Computed values

At the r2SCAN level, ZnTi2VN2 (P63/mmc) shows a density of 5.67 g/cm^3, a formation energy ΔE$_{cp}$ relative to the most competing phases of 178 meV atom⁻¹, an energy of cohesion of 5.35 eV per atom and a density of states at the Fermi level of 0.40 per eV per atom.

According to r2SCAN, NdTeF (P4/nmm) has a cell volume per atom of 22.5 Å^3/atom.

According to r2SCAN+rVV10, Na$_2$Ge$_2$S$_5$ (Cmcm) has a density of 2.73 g/cm^3, a formation energy ΔE$_{cp}$ relative to the most competing phases of 10 meV atom⁻¹ and an energy of cohesion of 3.67 eV per atom. When Na2Ge2S5 (orthorhombic) is measured, the density is 2.69 g/cm³.

At the r2SCAN+rVV10 level, Au$_2$TeSe$_2$ (C2/m) shows an E$_p$,mid/E$_p$,max of the three principal plasma energies of 0.96, a planar-surface α$_s$ of 39 %, a luminous transmittance in daylight (200 nm film) of 0.00 %, a plasmonic figure of merit −ε′/ε″ at 555 nm of 0.35, an optical reflectivity at a wavelength of 555 nm of 58 % and a ΔR between polarizations at 555 nm of 34 points.

According to r2SCAN+rVV10, spinel Sn$_3$N$_4$ (Fd-3m) has a bulk modulus B of 192 GPa. When Sn3N4 (Fd-3m) is measured, the bulk modulus is 149 GPa (γ, spinel, equation of state).

At the r2SCAN level, V$_3$Ni$_7$ (C2/m) shows an E$_f$ of -0.22 eV per atom.

At the r2SCAN level, a (301) slab of A-site-ordered perovskite CaCu$_3$Ti$_4$O$_{12}$ (remark: may be polar) shows a surface energy γ of 1.41 J/m^2.

At the r2SCAN level, V2NiGa (F-43m) shows a density of 7.27 g/cm^3, a formation energy ΔE$_{cp}$ relative to the most competing phases of 155 meV atom⁻¹, an energy of cohesion of 4.35 eV per atom and a density of states at the Fermi level of 0.83 per eV per atom.